| compound | symmetry | theory | phononic thermal conductivity κ_ph parallel to the crystallographic a axis at 300 K from the BTE at the r2SCAN level [W/m-K] | lattice contribution to the thermal conductivity along b at 300 K (Boltzmann transport, r2SCAN meta-GGA) [W/m-K] | lattice contribution to the c-axis thermal conductivity at 300 K from Boltzmann transport theory at the r2SCAN level [W/m-K] | phonon mean free path at which the normalized cumulative κ_L reaches 0.5 (BTE with r2SCAN, T = 300 K) [nm] | r2SCAN-BTE orientationally averaged lattice thermal conductivity at 300 K in the isotopically pure limit [W/m-K] | fractional four-phonon contribution to the inverse lifetime of heat-carrying phonons at 300 K from Boltzmann transport theory at the r2SCAN level [%] |
|---|---|---|---|---|---|---|---|---|
| K2PdS2 | Immm | r²SCAN | 7.05 | 1.95 | 1.90 | 14.5 | 3.69 | 14.2 |